First-principles data

With r2SCAN+U, we obtain for Ca2CrVO6 (Ima2) a largest altermagnetic splitting between spin-up and spin-down bands of 0.06 eV, a mean altermagnetic spin-splitting energy ⟨ΔE⟩ of 0.011 eV and an energy gain of the most stable altermagnetic configuration over the lowest non-altermagnetic one of 0.2 meV per magnetic atom.